compound	symmetry	theory	result
Cr5B2P (0 0 1) surface	I4/mcm, #140	r²SCAN	E_vac − E_F 4.64 eV
Be5Te3Se2	I-4m2, #119	Boltzmann equation in r2SCAN+rVV10	ratio of coherence conductivity κ_c to total lattice thermal conductivity κ_L at 300 K (BTE with the r2SCAN functional) 0.23 %; κ_L,max/κ_L,min at 300 K (r2SCAN, BTE) 1.90; lattice thermal conductivity along the least conductive direction at 300 K (BTE, r2SCAN) 23.38 W m-1 K-1; mean fractional phonon linewidth at T = 300 K from r²SCAN Boltzmann transport calculations 0.31 %; isotropic average of the lattice thermal conductivity tensor at 300 K (Boltzmann transport, r2SCAN meta-GGA) 37.36 W m-1 K-1
Sr2CaBN3	P4/mmm	strained cells' stresses (r2SCAN)	longitudinal modulus used as AMSET input 112 GPa
Zn2HgSe3	Cc, #9	r2SCAN+rVV10	magnetic moment per atom 0.00 Bohr magnetons per atom